otherwise clean silicon (001)-(2×1) surface whose top atomic layer is germanium, reaction SiCl2* → SiCl* + Cl* (decomposition of an adsorbed fragment; the group's Cl moves to a surface Ge atom that is two bonds from its site) bridging the two atoms of one dimer (Ge and Ge), A = 2.36 nm² per surface cell
functional: r2SCAN+rVV10
Cl-Ge bond length of the newly formed bond in the product: 2.21 Å

otherwise clean Ge(001)-2×1, reaction SiH2Cl* → SiH2* + Cl* (decomposition of an adsorbed fragment; the group's Cl moves to a surface Ge atom that is three or more bonds from its site, and its Si atom bonds to a surface Ge atom that is two bonds from its site) at the two atoms of one dimer (Ge-SiH2Cl and Ge-Cl), 2.56 nm² cell
functional: r2SCAN+rVV10
remark: a state with two lone dangling bonds may have a lower, spin-polarized form; other bonds change too
Cl-Ge bond length of the newly formed bond in the product: 2.20 Å
Si-Ge bond length of the newly formed bond in the product: 2.45 Å